Computed values

Crystal & System & Theory & Remark & Shortest Si–Co bond length [Å] & Si-Co bond length (max) [Å] & Smallest bonded Si–Si distance [Å] & Largest bond length d(Si–Si) [Å] & Bond length between surface Si and adsorbate F [Å] \\
\hline
clean Si-Co-Si trilayer-terminated CoSi$_{2}$(111) & surface Si atom (bonded to 3 Co and 3 Si, and to F of the adsorbate; level with the adsorbate-free surface's top heavy atom) beside reacted SiF4 (split into F3Si (on Co) and F (on Si)), coverage 0.91 per nm² & r²SCAN+rVV10 & other products may be lower & 2.27 & 2.32 & 2.57 & 2.61 & 1.61 \\